InAlSe2Te (space group Cm), +1.5% uniaxial strain along [100], other dimensions held
functional: PBE+D3(BJ)
density of states within about 0.2 eV of the Fermi level: 0.108 states/eV per atom
energy relative to the unstrained cell: 1.097 meV/atom
uniaxial stress, positive in tension: 0.978 GPa

Sb2PClI2 (space group Pmc21), in the Sb2AsClI2 lattice
functional: r2SCAN+D3(BJ)-ATM
calculated smallest direct gap: 0.936 eV

ordered Ga0.25Al0.75P0.5As0.5 (space group Pm), +2% biaxial strain in (001), no Poisson relaxation
functional: DFT-HSE06
calculated smallest direct gap: 2.238 eV

Nb3VS4Se4 (space group P-3m1), (0001)-plane biaxial strain: +2%
functional: PBE+D3(BJ)
net moment: 0.07 μB/atom